First-principles data

crystal; symmetry; case; experimental value; functional; remark; result
Hf2CrMn3; R-3m; -; -; DFT-r2SCAN; doubtful; magnetic moment 0.51 Bohr magnetons per atom
C₂Ca₂Ni; No. 164; (010) surface plane, 6.6 Å film; -; DFT-r2SCAN; -; electron work function 3.11 eV
CHfNZr; No. 99; -; -; DFT-PBEsol; -; DOS near EF (about ±0.4 eV) 0.237 states/eV per atom
ordered Sn₀.₈Ge₀.₂SSe; -; neutral Se-on-S antisite defect (site 4 of 5) in a sheet, 30-atom cell; -; DFT-r2SCAN; doubtful; electron affinity (EA) 5.58 eV
ordered Ga₀.₇₅Al₀.₂₅As; No. 25; neutral Al-on-As antisite defect (next to 2 Al and 2 Ga), 32-atom cell; Ga0.75Al0.25As (alloy, F-43m): band gap 1.81 eV (film, 300 K, direct, reflectivity); LAK; doubtful: the moment doesn't fit the electron count, so bands are partly filled on this k-mesh; "calculated largest Eg near the Fermi energy 0.677 eV; calculated E_gap (HOMO-LUMO) 0.000 eV"
Ru₂Ta₃W; No. 74; -; -; PET-OMAD-S (machine-learned potential); -; lowest q = 0 optical phonon frequency ν_opt (minus sign if imaginary) 103.5 cm⁻¹
GaIr₂Ni; No. 225; -; -; PBEsol+DMFT; -; "max. long-lived d moment (PM state) 0.366 Bohr magnetons; max. d-shell μ_inst 1.076 Bohr magnetons"
gallium(II) sulfide (GaS); No. 166; Ir dopant on a Ga site, 1 in 14; -; DFT-PBEsol; -; "net spin magnetic moment per cell 2 Bohr magnetons; maximum local spin moment 1.149 Bohr magnetons"